Crystal & Symmetry & Method & (s11 + s12) at T = 0 K [1/TPa] & Compliance coefficient S13 (0 K) [1/TPa] & Compliance coefficient S33 (0 K) [1/TPa] \\
\hline
γ-Nb₄N₃ & I4/mmm, no. 139 & DFT (r2SCAN) & 1.53 & -0.38 & 1.90 \\